Compound, Case, Method, Remark, Transition level above the valence band top at a hydrostatic volume change of -1.5% (0/-1) [eV], Transition level above the valence band top at a hydrostatic volume change of +1.5% (0/-1) [eV], Transition level above the valence band top at -2% biaxial strain in the (001) plane (0/-1) [eV], Transition level above the valence band top at +2% biaxial strain in the (001) plane (0/-1) [eV], Transition level above the valence band top at -1% strain under uniaxial stress along [100] in the most favourable orientation (0/-1) [eV], Transition level above the valence band top at +1% strain under uniaxial stress along [100] in the most favourable orientation (0/-1) [eV]
wurtzite AlN, "vacancy on the N sublattice complexed with H in an interstitial position, ground-state structure at each charge state q", HSE, not checked against measurements, 4.793, 4.751, 4.847, 4.606, 4.779, 4.729